Simulation summary

With r²SCAN, we obtain for a pair made of a substitutional Y impurity at the Al site and the N self-interstitial in 2H-aluminum nitride (q = +3) (remark: such values missed their lab check, which had only other elements; an unsure alignment) an initial-state ΔBE(Al 2p) vs. defect-free crystal (single atom at r = 5.3 Å from defect center) of 1.80 eV.